When LaW2Ge2C in P4/mmm is calculated with r²SCAN, the formation energy is -0.3 eV per atom.

When Ba4YSn3O12 in Im-3m is calculated with r²SCAN, the computed band gap is 0.0 eV.

We ran r²SCAN on ScGa6 in P4/nbm and found that its mean Bader basin volume (Sc) is 13.1 Å³ and its mean Bader basin volume (Ga) is 18.8 Å³.

We ran HSE06 on PrCuPb in P6_3/mmc (remark: 4f levels left out) and found that its computed band gap is 0.0 eV.

When Cs2CeSnSe4 in P2/m is calculated with r²SCAN+rVV10, the volume is 34 Å³ per atom.

When NbZnAl in Amm2 is calculated with r²SCAN, the elastic constant (C11) is 276 GPa, the elastic constant (C12) is 86.8 GPa, the elastic constant (C13) is 91.0 GPa, the elastic constant (C22) is 309 GPa, the elastic constant (C23) is 72.6 GPa and the elastic constant (C33) is 316 GPa.

When Co3PdSb8 in P2/m is calculated with r²SCAN, the unscreened plasma energy of free electrons is 3.46 eV, the least unscreened plasma energy over polarisations is 2.44 eV, the lowest plasmon is 17.32 eV, the sunlight absorbed by an opaque piece is 46 %, the daylight through a 10 nm film is 16 % and the width of hyperbolic range is 0.15 eV.

When Ni6Al2B in Fm-3m is calculated with r²SCAN, the unscreened plasma energy of free electrons is 3.52 eV, the lowest plasmon is 18.31 eV, the plasmonic quality −ε1/ε2 at 633 nm is 0.60, the sunlight absorbed by an opaque piece is 39 %, the daylight through a 10 nm film is 33 % and the mean interband ε2 from 800 to 2500 nm is 46.

We ran r²SCAN on ScPd2AgGa2 in P-3m1 and found that its electrons per atom (filled shells, Sc 3d) is 1.8, its band centre from the Fermi level (filled shells, Sc 3d) is -2.36 eV, its electrons per atom (filled shells, Pd 4d) is 9.3, its band centre from the Fermi level (filled shells, Pd 4d) is -3.52 eV, its electrons per atom (filled shells, Ag 4d) is 9.7 and its band centre from the Fermi level (filled shells, Ag 4d) is -5.33 eV.

We ran r²SCAN+U on Ba2CrZrO6 in I4/mmm and found that its mean Bader basin volume (Ba) is 20.9 Å³, its mean Bader basin volume (Cr) is 6.9 Å³, its mean Bader basin volume (Zr) is 9.9 Å³ and its mean Bader basin volume (O) is 12.5 Å³.

We ran r²SCAN+rVV10 on Tl5GeTe4Br2 in Amm2 and found that its nearest neighbours (Ge–Te) is 2.54 Å, its nearest neighbours (Tl–Br) is 2.99 Å and its nearest neighbours (Tl–Te) is 3.03 Å.

We ran r²SCAN on LaMgTl in P-62m and found that its quadrupole coupling size (Mg) is 2.00 MHz and its highest NQR line (Mg) is 0.597 MHz.

We ran r²SCAN+U+rVV10 on HgNi5Br12 in C2/m and found that its energy above hull is 17 meV/atom, its density is 5.45 g/cm³ and its formation energy with spin-orbit coupling is -0.624 eV/atom.

When VIr2Pt in P4/mmm is calculated with r²SCAN, the formation energy is -0.5 eV per atom.

We ran r²SCAN on K2Li2SrF7 in C2/m and found that its nearest neighbours (Li–F) is 1.87 Å, its nearest neighbours (Sr–F) is 2.48 Å and its nearest neighbours (K–F) is 2.63 Å.

We ran r²SCAN on ScRu2Ge in P4/mmm and found that its nearest neighbours (Ru–Ge) is 2.67 Å and its nearest neighbours (Sc–Ru) is 2.67 Å.

When B2 TiCo in Pm-3m is calculated with r²SCAN, the mean Bader charge (Ti) is 1.32 e and the mean Bader charge (Co) is -1.32 e.

When K3Ca(PO4)2 in C2/m is calculated with r²SCAN shifted to the HSE06 gap, the refractive index at 589 nm (at 33° from a) is 0.54, the refractive index at 589 nm (along b) is 1.50 and the refractive index at 589 nm (at 27° from c) is 1.59.

We ran r²SCAN+SOC on Nb2S9 in P-1 and found that its r2SCAN gap with the coupling is 1.34 eV.

When HfPdAu in Cmmm is calculated with r²SCAN, the wavelength (dip in reflectance) is 700 nm and the reflectance (dip in reflectance) is 34 %.

When Ti2NbBi in P4/mmm is calculated with r²SCAN (remark: metallic, and in good metals electrons carry most of the heat), the electronic thermal conductivity by Wiedemann Franz at 300 K (PBEsol) is 25 W/(m K), the bulk over shear modulus is 2.01, the longitudinal sound speed is 4.90 km/s, the transverse sound speed is 2.68 km/s, the mean sound speed is 2.99 km/s, the Debye temperature is 334 K and the minimum lattice thermal conductivity is 0.80 W/(m K).

We ran r²SCAN on Am2BN2I in P2_1/m and found that its volume is 22 Å³ per atom.

When SrAg2PuF8 in Pmmm is calculated with r²SCAN, the distance to the next valence band of its spin is 0.00 eV.

When Er2Mo3Si4 in P21/c is calculated with r²SCAN, the absorption of a small sphere in water (400 to 700 nm) is 12 μm²/μm³ and the absorption of a small sphere in water (700 to 1350 nm) is 4.9 μm²/μm³.